Compound	Symmetry	Case	Functional	Result
alpha-gallia	-	C_O center	DD-RSH-CAM	shortest C–O bond length, q = +4 1.31 Å; displacement of C from the lattice site in charge state +4 1.53 Å; shortest C–O bond length, q = +2 1.46 Å; displacement of C from the lattice site in charge state +2 1.19 Å; shortest C–Ga bond length, q = -1 1.94 Å; displacement of C from the lattice site in charge state -1 0.02 Å
monoclinic hafnium dioxide	#14	C_i center	DD-RSH-CAM	shortest C–O bond length, q = +4 1.26 Å; shortest C–O bond length, q = +2 1.29 Å; shortest C–O bond length, q = +1 1.41 Å; shortest C–O bond length, q = 0 1.45 Å